## Li2NbVSe4 [P-6m2], (11-20) surface, thickness t = 8.6 Å
DFT (PBEsol) results
remark: doubtful
workfunction: 4.3 eV

## Mg3PtAu2 [P4/mmm], (110) surface, thickness t = 9.0 Å
DFT (LDA) results
workfunction: 4.4 eV

## zinc metastannate (ZnSnO3) [R3m], two-dimensional structure, thickness 1 layer
r²SCAN+D3(BJ) results
remark: doubtful
workfunction: 5.4 eV

## SrMg4Ag2 [P4_2/mnm], (001) surface, thickness t = 4.6 Å
DFT (r2SCAN) results
remark: doubtful
workfunction: 3.4 eV

## La2ZnIn [P4/mmm], (110) surface, thickness t = 5.3 Å
HSE12 results
remark: doubtful: the cells may differ in a second way, such as a distortion that only some of them made, so their differences needn't come from the stated change
workfunction: 3.0 eV

## CaYCu2Ge2 [P-3m1], (11-20) surface, 6.3 Å film
DFT (r2SCAN) results
workfunction: 4.1 eV

## MgTaRh2 [I4/mmm], (100) surface, thickness t = 4.2 Å
DFT (PBEsol) results
workfunction: 4.3 eV

## Sr2Au2Bi [Cmmm], (110) surface, thickness t = 13.5 Å
DFT (PBEsol) results
remark: doubtful
workfunction: 2.7 eV

## Ba5Sr4Mg [P4/mmm], (101) surface, thickness t = 17.2 Å
DFT (r2SCAN) results
workfunction: 2.4 eV

## Ti4CoSn [P4/mcc], (101) surface, thickness t = 8.0 Å
DFT (PBEsol) results
workfunction: 4.0 eV

## HfNi2As2 [P-3m1], (11-20) surface, thickness t = 3.9 Å
MS1 results
workfunction: 4.7 eV

## V3Rh7 [C2/m], (110) surface, thickness t = 14.5 Å
DFT (r2SCAN) results
workfunction: 4.6 eV

## Cu3Au-type Pt3In, (111) surface, thickness t = 4.6 Å
TM results
workfunction: 5.0 eV

## In3Sn [I4/mmm], (100) surface, thickness t = 9.4 Å
hybrid DFT (HSE06) results
workfunction: 4.0 eV

## PtCu2Al2 [P3m1], (11-20) surface, thickness t = 8.1 Å
r²SCAN-L results
workfunction: 4.7 eV

## In5P3As2 [C2], (100) surface, 4.7 Å film
DFT (PBEsol) results
workfunction: 4.3 eV

## FeCo4Pt5 [Pmmm], (110) surface, thickness t = 6.5 Å
DFT (r2SCAN) results
workfunction: 5.0 eV

## Pu2Ni2Sn [P4/mbm], (100) surface, thickness t = 3.5 Å
optPBE-vdW results
remark: not the ground state
workfunction: 3.1 eV

## TiIrZn2 [F-43m], (110) surface, 6.5 Å film
r²SCAN+SOC results
remark: doubtful: the cell's symmetry or starting geometry may have kept it from a lower structure
workfunction: 4.5 eV

## Hf2TiCrN4 [I-4m2], (100) surface, 8.8 Å film
hybrid DFT (HSE06) results
workfunction: 2.3 eV

## CuZrP2 [P4/nmm], (100) surface, thickness t = 8.9 Å
MS-B86bl results
workfunction: 4.4 eV

## ZrInSb2 [Amm2], (010) surface, thickness t = 5.9 Å
DFT (PBEsol) results
workfunction: 4.3 eV

## Ag2Cu3 [R-3m], (10-11) surface, 9.4 Å film
DFT (r2SCAN) results
workfunction: 4.3 eV

## MnHgSe2 [R-3m], (11-20) surface, 5.0 Å film
DFT (r2SCAN) results
workfunction: 5.3 eV